Simulation summary

HgMgTe4Zn2 in C2
functional: HSE06 hybrid DFT
density ρ: 5.686 g/cc
average nearest-neighbor distance: 2.703 angstrom

O11SrTa4 in P6322, [1-100] axis strained uniaxially by +2%
functional: r2SCAN meta-GGA
elastic strain energy: 0.432 meV atom⁻¹
σ (uniaxial, tension positive): 1.048 GPa